Ce5PaN6 in C2/m by DFT (r2SCAN) → sizes of spin moments (with spin-orbit coupling, Ce) 0.62 μB
YbAu4 in I4/m by DFT (r2SCAN) → sizes of spin moments (with spin-orbit coupling, Yb) 0.21 μB
Li4Np3VSe8 in R-3m by DFT (r2SCAN) → sizes of spin moments (with spin-orbit coupling, Np) 3.39 μB, sizes of spin moments (with spin-orbit coupling, V) 2.52 μB, net spin moment (with spin-orbit coupling) 13.62 μB per formula unit
CsTlCoCl4 in P21/m by r2SCAN+U+rVV10 → sizes of spin moments (with spin-orbit coupling, Co) 2.56 μB
Cr5Rh6Ir in Immm by DFT (r2SCAN) → sizes of spin moments (with spin-orbit coupling, Rh) 0.10 μB, sizes of spin moments (with spin-orbit coupling, Ir) 0.57 μB
CoPt9Ga2 in P4/mmm by DFT (r2SCAN) → sizes of spin moments (with spin-orbit coupling, Co) 2.40 μB, net spin moment (with spin-orbit coupling) 3.42 μB per formula unit
HfMn8Al3 in P3m1 by DFT (r2SCAN) → sizes of spin moments (with spin-orbit coupling, Hf) 0.17 μB
PuAl2Si2 in Imma by DFT (r2SCAN) → sizes of spin moments (with spin-orbit coupling, Pu) 4.64 μB
CaMnIrGe2 in I-4m2 by DFT (r2SCAN) → sizes of spin moments (with spin-orbit coupling, Mn) 3.43 μB
LaHfGe in I4/mmm by DFT (r2SCAN) → sizes of spin moments (with spin-orbit coupling, La) 0.32 μB, sizes of spin moments (with spin-orbit coupling, Hf) 0.51 μB, net spin moment (with spin-orbit coupling) 1.73 μB per formula unit
CrPaSb2O8 in Cmmm by r2SCAN+U → sizes of spin moments (with spin-orbit coupling, Cr) 2.55 μB
Bi2CdTcO6 in R3 by DFT (r2SCAN) → sizes of spin moments (with spin-orbit coupling, Tc) 1.68 μB